At the r²SCAN level, a Ga atom (bonded to 4 O; to 5 O without the defect; 2.29 Å from the defect) at an O vacancy holding one H (charge +1; as H on metal; the missing O was bonded to 1 In, 1 Ga and 1 Zn; nearest metals In at 1.9 Å, Ga at 2.3 Å, Zn at 2.4 Å, In at 2.8 Å and In at 3.4 Å) in amorphous InGaZnO4 (remark: such values missed their lab check; a learned potential made the glass) shows a NQCC C_Q for Ga-71 of 27.8 MHz and an electric field gradient asymmetry parameter of 0.66.